We ran B3LYP-D4/C-PCM on the second transition state in the aqueous oxidation of the Si-Si bond of SiH2(SiH3)-SiH3 (a cluster model of silicon) by H2O2 (1 further explicit water, etchant at 1 mol/L, multistep oxidation; at this point: Si-O forms, Si-Si breaks and O-O breaks) and found that its distance between the central Si and the leaving Si is 2.391 Å, its magnitude of the imaginary frequency ν‡ is 148 cm^-1, its r(Si–O, forming) is 2.686 Å and its ∠(incoming group···central atom–leaving group) is 45 degrees.
When the second intermediate in the aqueous cleavage of the Si-Si bond of Si(SiH3)F2-SiH3 (a cluster model of silicon) by HF2⁻ (4 further explicit waters, etchant at 1 mol/L, associative path; at this point: adduct) is calculated with B3LYP-D4/C-PCM, the distance between the central Si and the leaving Si is 2.420 Å.
When the first intermediate in the aqueous cleavage of the Si-Si bond of SiH-Si at a corner of a ten-atom cage cut from silicon and capped with H, as on a (111) face (a cluster model of silicon) by OH⁻ with N(CH3)4⁺ (3 further explicit waters, etchant at 1 mol/L, its parts already together, associative path; at this point: adduct) is calculated with B3LYP-D4/C-PCM, the distance between the central Si and the leaving Si is 2.336 Å, the new-bond length d(Si–O) is 1.789 Å and the ∠(new bond, bond to LG) is 97 degrees.
When the first transition state in the aqueous cleavage of the Si-Si bond of Si(SiH3)3-SiH3 (a cluster model of silicon) by water (helped by H3PO4) (3 further explicit waters, etchant at 1 mol/L, associative path; at this point: Si-O forms and 2 H transfers) is calculated with B3LYP-D4/C-PCM, the distance between the central Si and the leaving Si is 2.561 Å, the magnitude of the imaginary frequency ν‡ is 522 cm^-1, the r(Si–O, forming) is 1.939 Å and the ∠(incoming group···central atom–leaving group) is 177 degrees.
We ran B3LYP-D4/C-PCM on the third transition state in the aqueous oxidation of the Si-Si bond of SiHF-Si on an edge of a ten-atom cage cut from silicon and capped with H, as on a (100) face (a cluster model of silicon) by H2O2 with F⁻ (3 further explicit waters, etchant at 1 mol/L, its parts already together, multistep oxidation; at this point: 2 Si-O bonds form, Si-Si breaks and O-O breaks) and found that its distance between the central Si and the leaving Si is 2.478 Å, its magnitude of the imaginary frequency ν‡ is 477 cm^-1, its r(Si–O, forming) is 2.860 Å and its ∠(incoming group···central atom–leaving group) is 100 degrees.
When the first transition state in the aqueous oxidation of the Si-Si bond of Si(OH)2-Si on an edge of a ten-atom cage cut from silicon and capped with H, as on a (100) face (a cluster model of silicon) by H2O2 with F⁻ (3 further explicit waters, etchant at 1 mol/L, its parts already together, multistep oxidation; at this point: Si-F forms) is calculated with B3LYP-D4/C-PCM, the distance between the central Si and the leaving Si is 2.391 Å, the magnitude of the imaginary frequency ν‡ is 153 cm^-1, the r(Si–F, forming) is 2.253 Å and the ∠(incoming group···central atom–leaving group) is 172 degrees.
We ran ωB97X-D3(BJ) on the gas-phase oxidative addition RhH(PF3)3 + Si2H6 → RhH(SiH3)2(PF3)3 and found that its distance between the formerly bonded Si atoms in the product is 3.00 Å, its Mayer index of the scissile Si–Si bond after cleavage, in the product is 0.14, its interatomic distance of the shorter new Rh-Si bond in the product is 2.39 Å, its product Rh-Si Mayer bond order, shorter of the new bonds is 0.79, its longer new Rh-Si bond length in the product is 2.40 Å and its rhodium–silicon Mayer bond order, longer new bond in the product is 0.81.
When the first intermediate in the aqueous oxidation of the Si-Si bond of SiF3-SiF3 (a cluster model of silicon) by HO2⁻ (3 further explicit waters, etchant at 1 mol/L, multistep oxidation; at this point: adduct) is calculated with B3LYP-D4/C-PCM, the distance between the central Si and the leaving Si is 2.381 Å, the new-bond length d(Si–O) is 1.723 Å and the ∠(new bond, bond to LG) is 91 degrees.
We ran B3LYP-D4/C-PCM on the first transition state in the aqueous oxidation of the Si-Si bond of Si(OH)3-SiH(SiH3)2 (a cluster model of silicon) by peracetic acid (3 further explicit waters, etchant at 1 mol/L, multistep oxidation; at this point: Si-O forms and H transfer) and found that its distance between the central Si and the leaving Si is 2.342 Å, its magnitude of the imaginary frequency ν‡ is 514 cm^-1, its r(Si–O, forming) is 2.149 Å and its ∠(incoming group···central atom–leaving group) is 86 degrees.
We ran B3LYP-D4/C-PCM on the second transition state in the aqueous oxidation of the Si-Si bond of Si(OH)3-SiH2SiH3 (a cluster model of silicon) by peracetic acid (3 further explicit waters, etchant at 1 mol/L, multistep oxidation; at this point: Si-O forms, Si-Si breaks and O-O breaks) and found that its distance between the central Si and the leaving Si is 2.419 Å and its magnitude of the imaginary frequency ν‡ is 392 cm^-1.
When the first transition state in the aqueous cleavage of the Si-Si bond of SiH2(SiH3)-SiH3 (a cluster model of silicon) by OH⁻ (2 further explicit waters, etchant at 1 mol/L, associative path; at this point: Si-O forms) is calculated with B3LYP-D4/C-PCM, the distance between the central Si and the leaving Si is 2.338 Å, the magnitude of the imaginary frequency ν‡ is 95 cm^-1, the r(Si–O, forming) is 2.275 Å and the ∠(incoming group···central atom–leaving group) is 81 degrees.
We ran B3LYP-D4/C-PCM on transition state 2 in the cleavage of the Si-Si bond of Si(OH)3-SiF3, a cluster model of Si, by H2O in aqueous solution (3 further explicit waters, in pure water, associative path; at this point: Si-Si breaks and H transfer) and found that its distance between the central Si and the leaving Si is 3.120 Å and its magnitude of the imaginary frequency ν‡ is 70 cm^-1.